Simulation summary

| compound | case | functional | remark | Bader charge on core-ionised O, counting the hole's positive charge [e] | ΔN_Bader of the adsorbate (core-hole state minus ground state, overestimates charge transfer) |
|---|---|---|---|---|---|
| α-cristobalite SiO2(101) with 4.9 single silanols per nm² | O atom (in C4H10AlO4; bonded to H and O; accepting an H bond from O, donating an H bond to O) of the adsorbed product of the step O-AlMe(OiPr)* + O3 → O-Al(OiPr)(CH2-OOOH)* (earlier: AlMe2(OiPr) monomer binds at O-H and loses Me as CH4), coverage 0.61 per nm² | r²SCAN on r²SCAN+rVV10 geometries | the product may have lower forms; less sure, as electrons probably drifted into a level that the hole pulls down | -0.58 | 0.14 |